Computed values

We ran r2SCAN + Landauer transport on the bcc molybdenum (110) junction with an approximately 5 Å thick melt-quenched TaN film at the interface (energetically most favorable of 3 small supercell samples, bottom-to-top layer order, in-plane alignment with close-packed rows parallel) (remark: this method missed its lab check on sharp joins of pure metals; a learned potential made the glass; the film has reacted with the leads) and found that its specific resistance (resistance × area) is 2.49 fΩ m², its mean electron reflection probability is 74.3 % and its areal Landauer conductance is 0.2980 ×10¹⁵ S/m².

When the Σ7 (111) twist grain boundary in fcc Cu is calculated with PBEsol + Landauer transport (remark: the same calculation in r2SCAN missed its lab check), the specific resistance (resistance × area) is 0.105 fΩ m², the mean electron reflection probability is 10.5 % and the areal Landauer conductance is 0.9978 ×10¹⁵ S/m².

When the asymmetric 61.9° grain boundary (1 -5 5)/(-7 -1 1) (Σ17) in L12 Al3Sc is calculated with PBEsol + Landauer transport (remark: the same calculation in r2SCAN missed its lab check on pure metals' clean boundaries; may depend on the cell's size; a form of nearly equal energy has another resistance), the specific resistance (resistance × area) is 1.75 fΩ m², the average reflection probability R for electrons incident from the (1 -5 5) grain is 49.8 %, the average reflection probability R for electrons incident from the (-7 -1 1) grain is 50.5 % and the areal Landauer conductance is 0.2859 ×10¹⁵ S/m².

We ran r2SCAN + Landauer transport on the fcc Ir(111) / 1 atomic plane of hcp Ti(0001) / fcc Ir(111) junction (bottom-up layer order, 16:13:16 surface meshes in the common cell, largest strain 1.8%, in-plane misorientation of close-packed rows 14° between layers 1 and 2 and 14° between layers 2 and 3, twinned electrodes) (remark: this method missed its lab check on sharp joins of pure metals; an idealized interface; a layer is distorted or partly rebuilt) and found that its specific resistance (resistance × area) is 0.989 fΩ m², its mean electron reflection probability is 65.2 % and its areal Landauer conductance is 0.6598 ×10¹⁵ S/m².

When the Σ59 (553)[1-10] symmetric tilt grain boundary in bcc W is calculated with PBEsol + Landauer transport (remark: the same calculation in r2SCAN missed its lab check), the specific resistance (resistance × area) is 1.50 fΩ m², the mean electron reflection probability is 58.0 % and the areal Landauer conductance is 0.3868 ×10¹⁵ S/m².

We ran LAK + Landauer transport on the Σ77 (645)[11-2] symmetric tilt grain boundary in CsCl-type IrAl (remark: the same calculation in r2SCAN missed its lab check on pure metals' clean boundaries; may not be converged) and found that its specific resistance (resistance × area) is 8.23 fΩ m², its mean electron reflection probability is 69.9 % and its areal Landauer conductance is 0.08494 ×10¹⁵ S/m².

We ran PBEsol + Landauer transport on the hcp Ru(0001) / 12 atomic planes of O-terminated rutile RuO2(100) / hcp Ru(0001) junction (stack given from the bottom up, 12/5/12 in-plane cell matching, maximum strain 3%, parallel close-packed rows) (remark: the same calculation in r2SCAN missed its lab check on sharp joins of pure metals; an idealized interface; a layer is distorted or partly rebuilt; its magnetic state is unsure; a lower structure may exist) and found that its specific resistance (resistance × area) is 2.70 fΩ m², its mean electron reflection probability is 82.1 % and its areal Landauer conductance is 0.3042 ×10¹⁵ S/m².

When the N-terminated rock-salt TaN(111) / C54 TiSi2(001) junction (order: bottom to top, matched surface cells: 7:3, maximum strain: 0.3%, rotation of close-packed rows from the preceding crystal's: 18°, axis convention: a < b < c) is calculated with PBEsol with spin–orbit coupling + Landauer transport (remark: the same calculation in r2SCAN missed its lab check on sharp joins of pure metals; an idealized interface), the specific resistance (resistance × area) is 3.35 fΩ m², the mean electron reflectivity (incidence from the lower TaN) is 86.2 %, the mean interface reflection probability for electrons from the upper TiSi2 is 59.6 % and the areal Landauer conductance is 0.2177 ×10¹⁵ S/m².